First-principles data

According to DFT-r2SCAN, Mo dissolved in rhenium (Re) (space group P6_3/mmc) (remark: this method missed its lab check on differences between solutes) has an equilibrium activation enthalpy of vacancy-assisted diffusion, with its most stable site as the zero of energy of 4.74 eV. According to RPBE on r²SCAN geometries, Ir dissolved in elemental rhodium (Rh) (space group Fm-3m) (remark: the same calculation in r2SCAN missed its lab check on differences between solutes) has an equilibrium activation enthalpy of vacancy-assisted diffusion, with its most stable site as the zero of energy of 3.83 eV.